compound & space group & functional & result \\
\hline
LaMg11Ag & C2/m & r²SCAN & nearest neighbours (Mg–Ag) 2.87 Å; nearest neighbours (Mg–Mg) 2.87 Å; nearest neighbours (La–Mg) 3.60 Å \\
Ba2AuZn & Amm2 & r²SCAN & nearest neighbours (Au–Zn) 2.75 Å; nearest neighbours (Ba–Au) 3.39 Å; nearest neighbours (Ba–Zn) 3.39 Å \\
C12H10O2 & P-1 & r2SCAN+rVV10 & nearest neighbours (C–H) 1.08 Å; nearest neighbours (C–O) 1.23 Å; nearest neighbours (C–C) 1.35 Å \\
Cu2InVSe4 & Ama2 & r²SCAN & nearest neighbours (V–Se) 2.28 Å; nearest neighbours (Cu–Se) 2.39 Å; nearest neighbours (In–Se) 3.05 Å \\
Ti5Ga2Ge & I4/mcm & r²SCAN & nearest neighbours (Ga–Ga) 2.52 Å; nearest neighbours (Ti–Ga) 2.62 Å; nearest neighbours (Ti–Ge) 2.75 Å \\
SrNi2S4 & P2_1/m & r²SCAN & nearest neighbours (S–S) 2.11 Å; nearest neighbours (Ni–S) 2.18 Å; nearest neighbours (Sr–S) 3.01 Å \\
Mg4Zn5 & I4/mmm & r²SCAN & nearest neighbours (Zn–Zn) 2.72 Å; nearest neighbours (Mg–Zn) 2.73 Å \\
Ba2Ag4SnGe3 & P-4m2 & r²SCAN & nearest neighbours (Ag–Ge) 2.65 Å; nearest neighbours (Ag–Sn) 2.80 Å; nearest neighbours (Ba–Ge) 3.53 Å \\
AgPtSbO6 & P-31c & r²SCAN & nearest neighbours (Pt–O) 1.98 Å; nearest neighbours (Sb–O) 2.00 Å; nearest neighbours (Ag–O) 2.26 Å \\
FeHfF6 & Immm & r2SCAN+U & nearest neighbours (Hf–F) 1.99 Å; nearest neighbours (Fe–F) 2.05 Å \\
K3NaTh2Se6 & C2/m & r2SCAN+rVV10 & nearest neighbours (Th–Se) 2.75 Å; nearest neighbours (Na–Se) 3.05 Å; nearest neighbours (K–Se) 3.23 Å \\
Na3Ag3MgBr8 & R-3m & r2SCAN+rVV10 & nearest neighbours (Mg–Br) 2.71 Å; nearest neighbours (Ag–Br) 2.87 Å; nearest neighbours (Na–Br) 2.92 Å \\
Sc2IrPt & Fm-3m & r²SCAN & nearest neighbours (Sc–Ir) 2.81 Å; nearest neighbours (Sc–Pt) 2.81 Å \\
Ni3Zn2Al2 & R-3m & r²SCAN & nearest neighbours (Ni–Al) 2.36 Å; nearest neighbours (Ni–Zn) 2.46 Å \\
KZn(O2)Cl3 & P2_1/c & r2SCAN+rVV10 & nearest neighbours (O–O) 1.21 Å; nearest neighbours (Zn–Cl) 2.19 Å; nearest neighbours (K–Cl) 3.04 Å \\
CsK2CdBr5 & I4/mcm & r2SCAN+rVV10 & nearest neighbours (Cd–Br) 2.59 Å; nearest neighbours (K–Br) 3.22 Å; nearest neighbours (Cs–Br) 3.78 Å \\
SrZrPd6 & P4/mmm & r²SCAN & nearest neighbours (Pd–Pd) 2.78 Å; nearest neighbours (Zr–Pd) 2.78 Å; nearest neighbours (Sr–Pd) 2.90 Å \\
VFeRuPt & Pmmm & r²SCAN & nearest neighbours (Fe–Pt) 2.62 Å; nearest neighbours (V–Ru) 2.62 Å \\
MnFe3 & Imm2 & r²SCAN & nearest neighbours (Fe–Fe) 2.49 Å; nearest neighbours (Mn–Mn) 2.49 Å \\
Y6AgGe2S14 & P1 & r²SCAN & nearest neighbours (Ge–S) 2.19 Å; nearest neighbours (Ag–S) 2.56 Å; nearest neighbours (Y–S) 2.70 Å \\
YIr4In & F-43m & r²SCAN & nearest neighbours (Ir–Ir) 2.63 Å; nearest neighbours (Ir–In) 3.10 Å; nearest neighbours (Y–Ir) 3.10 Å \\
K3Be2PaO6 & P-3m1 & r²SCAN & nearest neighbours (Be–O) 1.54 Å; nearest neighbours (Pa–O) 2.19 Å; nearest neighbours (K–O) 2.75 Å \\
Co2MnTi3(PO4)6 & P1 & r2SCAN+U & nearest neighbours (P–O) 1.48 Å; nearest neighbours (Ti–O) 1.86 Å; nearest neighbours (Mn–O) 2.03 Å; nearest neighbours (Co–O) 2.11 Å \\
Y2ZnRhO6 & P2_1/c & r²SCAN & nearest neighbours (Rh–O) 1.98 Å; nearest neighbours (Zn–O) 2.06 Å; nearest neighbours (Y–O) 2.24 Å \\